Simulation summary

compound	symmetry	case	method	remark	result
La6RhCo2	P-31m	(10-10) surface, 12.1 Å film	DFT-PBEsol	-	surface energy per unit area 0.99 J/m2
TaPd6Cu5	Cmmm	(010)-oriented surface, 5.9 Å film	r²SCAN+SOC	-	calculated Eg 0.00 eV
Cd3Hg2Te5	Imm2	(100) surface, 4.6 Å film	r²SCAN+D3(BJ)	-	ionisation energy 5.44 eV
Mg2ScCu9	C2/m	neutral vacant Mg site, 36-atom cell, from the pure elements	DFT-r2SCAN	-	formation enthalpy 1.78 eV
InPd4Sb3	Imm2	-	MACE-MPA-0 (machine-learned potential)	-	ΔEf -0.46 eV atom⁻¹
Hf4CuZn3	P4/mmm	(110)-oriented surface, 6.8 Å film	DFT-HSE06	-	electron work function 4.32 eV
HfVO4	I41md	-	DFT-PBEsol	-	magnetic moment per atom 0.17 μ_B/atom
Mn3Ga	P21/m	Al substituting for Ga, 1 in 8	MACE-MPA-0 (machine-learned potential)	doubtful	substitution energy -0.17 eV
Ba2Ti13O22	Cmce	-	r²SCAN+D3(BJ)-ATM	-	calculated HOMO-LUMO energy gap ΔEHL 0.000 eV
Sc2BiTe	R-3m	neutral vacant Te site, 28-atom cell	DFT-HSE06	-	DOS within ~0.4 eV of EF 0.439 states/eV per atom
Ca4RhPd3	P4/mmm	neutral vacant Pd site (site 2 of 3), 32-atom cell, from the pure elements	DFT-PBEsol	-	formation enthalpy 0.97 eV
TiGaAl	I41/amd	-	SG4	-	ΔEf -0.49 eV atom⁻¹